Computed values

Formula; Space group; Functional; Average DOS within approximately ±0.2 eV of the Fermi level [states/eV per atom]; Mean carrier speed at the Fermi energy [10⁵ m/s]
iridium monosilicide; Pmmn; vdW-DF-cx; 0.441; 5.283